## Zr<sub>2</sub>AsPTeSe (Cm)
RPA@r²SCAN results
mixing energy relative to Zr<sub>2</sub>As<sub>2</sub>TeSe and Zr<sub>2</sub>P<sub>2</sub>TeSe in the Imm2 structure: 0.174 meV per atom

## CrSnS2 (R-3m)
r²SCAN results
remark: not the ground state
magnetization M: 0.75 Bohr magnetons per atom

## In<sub>2</sub>Se<sub>5</sub> (I4/m)
GGA-PBEsol results
bulk modulus: 24 GPa

## BaAu<sub>2</sub>ZnIn (F222)
HSE12s results
volume per atom: 25.2 Å³/atom

## BaCaOSe (P6<sub>3</sub>mc)
LC-ωPBE results
computed band gap: 8.67 eV

## Zr<sub>6</sub>Cr<sub>3</sub>IrPt<sub>2</sub> (Cmmm)
MS1 results
magnetization M: 0.20 Bohr magnetons per atom

## TiRhCuSn (F-43m)
MACE-MPA-0 (machine-learned potential) results
formation enthalpy: -0.44 eV per atom

## Y<sub>2</sub>HfNbSi<sub>2</sub> (P-4m2)
OFR2 results
formation enthalpy: -0.67 eV per atom